First-principles data

With r²SCAN, we obtain for scheelite-type AgTcO4 (space group I41/a) a formation energy of -1.23 eV/atom.
Calculations on Al$_{2}$VO$_{5}$ (space group Cmcm, #63) with HSE06, of the electrons alone, at long wavelengths yield a refraction index of 1.972 and a Δn of 0.123.